DFT results

According to PBE+D3(BJ), AgInSe<sub>2</sub> (silver indium selenide) (P4/nmm, #129) has a density of states within about 0.2 eV of the Fermi level of 0.286 states/eV per atom.
According to LDA, PdNiGeSi(010) surface (Pmc2<sub>1</sub>, #26) (5.9 Å thick film) has a mean distance to the nearest neighbour of 2.327 Å, a distance between the film's outermost nuclei of 4.593 Å and a shortest distance between two atoms of 2.298 Å.
According to GGA-PBEsol, WIrO4 (Cmmm) has a volume of 10.9 Å³/atom.
At the LDA level, TiSSe (P3m1, #156) shows a density of states within about 0.4 eV of the Fermi level of 0.280 states/eV per atom.